Computed values

Crystal	Space group	System	Method	Remark	Result
vacancy-compensated Al-doped ZrO2 in the antipolar Pbca structure, 6.25% Al on cation sites, 1.56% V_O on O sites	-	epitaxially strained to the (111) plane of the polar phase at +3% biaxial strain, in its own lowest-energy orientation, single Zr30Al2O63 SQS	DFT (PBEsol)	not checked against measurements	shortest edge of the pseudocubic cell 5.093 Å; middle edge of the pseudocubic cell 5.110 Å; longest edge of the pseudocubic cell 5.302 Å
gaseous BH2(NHtBu)	-	name: (tert-butylamino)borane	CCSD(T)//ωB97X-D3(BJ)	not checked against measurements	adiabatic ionization energy 9.41 eV
wurtzite AlN with 16.7% Ca and 16.7% Ti on the cation sublattice	-	(0001) film, equibiaxial strain +1%, one SQS realization, cell contents Al32Ca8Ti8N48	r²SCAN+rVV10	-	density 3.289 g/cm³; effective polar phonon frequency (perpendicular to c) 567 cm-1; effective polar phonon frequency (along c) 491 cm-1
GeAsSe	Pnna	interstitial Al	r²SCAN+rVV10	this charge state isn't settled	distance from the Al atom to its nearest neighbour, Se (charge +3) 2.42 Å; distance from the Al atom to its nearest neighbour, Se (charge +1) 2.47 Å; distance from the Al atom to its nearest neighbour, Se (charge -1) 2.42 Å; distance from the Al atom to its nearest neighbour, Se (charge -3) 2.44 Å
W_1 on monolayer WS2	-	-	DFT (PBEsol)	the same calculation in r2SCAN+rVV10 missed its lab check on metal adatoms; the adatom is metastable, as it's lower once it enters or rearranges the surface	adsorption energy from the free atom (negative if bound) -1.875 eV
C in place of one Al atom 2.1 Å below the Al/Ru-terminated RuAl(110) surface	-	C relaxes off the site	rev-vdW-DF2	metastable, as a structure with a displaced host atom lies lower	height of C above the clean surface's top atoms -2.11 Å; displacement of C from the lattice site 1.13 Å; distance from C to the nearest Ru 1.94 Å; distance from C to the nearest Al 2.12 Å; Bader charge of C -0.84 e; largest displacement of a host atom 0.50 Å
electron-induced cleavage of a free Co(SiH3)(CO)3 molecule into neutral Co(CO)3, the SiH3⁺ fragment ion and 2 outgoing electrons	-	-	r²SCAN-D4//ωB97X-D3(BJ)	not checked against measurements; the double hybrid and the other functionals disagree	thermochemical threshold energy at 0 K 10.65 eV
(Al, F) co-substituted perovskite BaTiO3 (1 Al on Ti sites and 1 F on O sites per 8 formula units)	-	lowest-energy ordering found, stress-free Cm structure, pseudocubic setting with a ≤ b ≤ c, clamped single-domain response at 0 K	DFT (PBEsol)	the same calculation in r2SCAN+rVV10 missed its lab check; functionals disagree over twofold along one direction; the cell is polar, so this may be a frozen ferroelectric's response	lowest principal static permittivity 28.9; middle principal static permittivity 146; highest principal static permittivity 187
Ga2O3 with an amorphous structure	-	O atom (neighbours Ga at 1.83 Å (which has 3 O), Ga at 1.88 Å (5 O), Ga at 1.98 Å (5 O); 2.91 Å from the defect) at an O vacancy (charge +1; the missing O was bonded to 3 Ga; nearest metals Ga at 1.9 Å, Ga at 2.3 Å, Ga at 2.5 Å, Ga at 2.7 Å and Ga at 2.9 Å)	HSE06 on r²SCAN geometries	not checked against measurements; a learned potential made the glass; the structure isn't a minimum in HSE06; this form is never the stable one in HSE06	isotropic ¹⁷O hyperfine coupling -39.4 MHz; principal ¹⁷O hyperfine value (smallest in size) -26.5 MHz; principal ¹⁷O hyperfine value (middle in size) -26.8 MHz; principal ¹⁷O hyperfine value (largest in size) -64.9 MHz
a-InGaZnO (In:Ga:Zn = 1:3:6)	-	H atom (neighbours Zn at 1.71 Å (which has 4 O), Zn at 1.72 Å (4 O); nearest O at 2.43 and 2.46 Å) with the most spin in its sphere at interstitial H (charge 0; as H on metal; nearest metals Zn at 1.7 Å, Zn at 1.7 Å, Ga at 2.5 Å, Zn at 2.9 Å and In at 3.4 Å)	DFT (r2SCAN)	a learned potential made the glass; the structure isn't a minimum in HSE06; this form is never the stable one in HSE06	net s spin on the atom (in its PAW sphere) 0.187 electrons
single Sr atom on unsupported 1H-phase TaS2 monolayer with one Ta atom removed	-	-	RPBE on rev-vdW-DF2 geometries	the same calculation in r2SCAN+rVV10 missed its lab check	binding energy (at its deepest site, against the free atom, positive if bound) 4.91 eV; energy relative to an adatom on the pristine sheet (at its deepest site) -0.80 eV
W(110) (bare) against a-Si3N4 terminated by NH2 at 4.3 per nm² and NH at 4.3 per nm²	-	initial uptake of bis(cyclopentadienyl)dihydridomolybdenum after the inhibitor bis(dimethylamino)dimethylsilane (100 Pa; a layer with a one-molecule gap in each cell wherever it stays), under 10 Pa of precursor	transition-state theory on rev-vdW-DF2//r²SCAN+rVV10 (no better than guessing on published processes)	this method missed its lab check on sticking probabilities; first steps on ideal surfaces, not a film's selectivity; one patch of a glass that a learned potential made; the slab has a lower form; this approach missed its lab check on selectivity; uptake on W(110) may be too high	log10 of the uptake rate on W(110) over that on Si3N4 (150 °C) 21.3; log10 of the uptake rate on W(110) over that on Si3N4 (250 °C) 18.3; log10 of the uptake rate on W(110) over that on Si3N4 (350 °C) 16.2
non-crystalline SiC hydrogenated to 42 at.% H (cell formula Si40C44H60)	-	reaction Si-H + H2 → Si-H + H2 of one molecule with one Si-H bond, lowest identified by screening such bonds	r²SCAN on r²SCAN+rVV10 geometries	barely checked against measurements; the glass is a bond-switching model; probably about 0.2 eV too low, to judge by coupled cluster on molecules	transition-state energy (relative to the free gas and the empty glass) 2.37 eV
SiH3⁻ + Ge DEA channel of gaseous Ge(SiH3)	-	-	PBE0-D3(BJ)//ωB97X-D3(BJ)	not checked against measurements; an atom's spin-orbit lowering may be too small	thermochemical threshold energy at 0 K 1.04 eV
dehydrated a-SiO2 with 1.4 free OH groups per nm² and strained, exposed Si atoms	-	band of the O-H stretch of OH bonded to Si (2 modes per cell), A_cell = 1.5 nm²	r²SCAN+rVV10	one small patch, and a learned potential made the glass	mean length of the stretching bonds 0.959 Å; Cartesian force constant between the bond's two atoms (along the bond) 50.8 eV/Å²
gaseous As(NMe2)2⁺	-	singlet, cation of: bis(dimethylamido)arsenic	ωB97X-D3(BJ)	-	Hirshfeld charge on the As atom 0.53 e; Hirshfeld charge on each dimethylamido ligand 0.23 e